When R-3m Sr2NBr(10-11) on Fd-3m Si(100) is calculated with r2SCAN+rVV10, the W_sep is 1.28 J/m², the minimum interfacial distance is 1.73 Å and the interface dipole potential is -2.18 eV.

We ran r2SCAN+rVV10 on the CeO2(110)/CuGaSe2(110) interface and found that its W_sep is 1.33 J/m², its minimum interfacial distance is 1.85 Å and its interface dipole potential is -1.69 eV.

When I41/amd Sn(110) on P42/mnm RuO2(110), fit 3 is calculated with r2SCAN+rVV10, the W_sep is 1.81 J/m², the minimum interfacial distance is 2.01 Å and the work function of the film minus that of the substrate is -0.925 eV.

We ran r2SCAN+rVV10 on the Li2O(111)/Ge(100) interface and found that its W_sep is 0.525 J/m², its minimum interfacial distance is 1.85 Å and its interface dipole potential is -2.15 eV.

We ran r2SCAN+rVV10 on a film of W(110) on Mo2N(001) and found that its W_sep is 4.53 J/m², its work of adhesion (limited to the metal's work of cohesion) is 4.53 J/m², its wetting angle is 80.9 deg and its vertical distance across the interface is 2.19 Å.

When the Li(110)/Zr3Te(110) interface is calculated with r2SCAN+rVV10, the W_sep is 1.80 J/m², the minimum interfacial distance is 2.92 Å and the work function of the film minus that of the substrate is -0.314 eV.

We ran r2SCAN+rVV10 on the YMg(100)/WC(10-10) interface and found that its W_sep is 3.62 J/m², its minimum interfacial distance is 2.24 Å and its work function of the film minus that of the substrate is -2.47 eV.

When the WB(001)/In4Sn3O12(01-1) interface is calculated with r2SCAN+rVV10 (remark: this method failed a lab check: work of separation), the W_sep is 2.16 J/m².

When the Al(111)/YB2(10-11) interface is calculated with r2SCAN+rVV10, the W_sep is 2.34 J/m², the minimum interfacial distance is 2.14 Å and the work function of the film minus that of the substrate is 0.722 eV.

We ran r2SCAN+rVV10 on I4/mmm Ba2HfS4(110) on R3c Ag3AsSe3(11-20) and found that its W_sep is 0.775 J/m², its minimum interfacial distance is 2.47 Å and its interface dipole potential is -0.130 eV.

When a film of CoAl(110) on S-terminated Ti2SC(0001) is calculated with r2SCAN+rVV10, the W_sep is 2.24 J/m², the work of adhesion (limited to the metal's work of cohesion) is 2.24 J/m², the wetting angle is 99.4 deg and the vertical distance across the interface is 2.01 Å.

When the WSi2(001)/Sr3BiN(100) interface is calculated with r2SCAN+rVV10 (remark: this method failed a lab check: work of separation), the W_sep is 1.70 J/m².

When the ZnF2(100)/SrTe(100) interface is calculated with r2SCAN+rVV10, the W_sep is 0.919 J/m², the minimum interfacial distance is 2.32 Å and the interface dipole potential is 1.77 eV.

We ran r2SCAN+rVV10 on the ScNiBi(100)/Mg3Sb2(10-11) interface and found that its W_sep is 1.34 J/m², its minimum interfacial distance is 2.40 Å and its interface dipole potential is 0.624 eV.

When P63/mmc Mg(0001) on R-3m Sb(0001) is calculated with r2SCAN+rVV10, the W_sep is 0.632 J/m², the minimum interfacial distance is 2.85 Å and the work function of the film minus that of the substrate is -0.398 eV.

When Pnnm PtO2(010) on Pnma GdAlO3(001) is calculated with r2SCAN+rVV10, the W_sep is 3.34 J/m², the minimum interfacial distance is 1.87 Å and the interface dipole potential is 2.69 eV.